Simulation summary

gaseous FeCpEt(CO)2⁻ (doublet, anion of: dicarbonyl(cyclopentadienyl)(ethyl)iron) was studied in ωB97X-D3(BJ), where its Hirshfeld spin density on the cyclopentadienyl ligand equals 0.12, its spin population (Hirshfeld) of the ethyl fragment equals -0.04, its lowest CO ligand spin population (Hirshfeld) equals -0.04 and its highest Hirshfeld spin population among the CO ligands equals 0.12.